When Ge3Si3N8 [Pm] (-1% uniaxial strain along [001]) is calculated with PBE0@PBE, the computed smallest direct gap is 5.716 eV.
We ran PBEsol+D3 on Zn5CdS6 [P3m1] (+2% (0001) biaxial strain) and found that its computed smallest direct gap is 1.584 eV.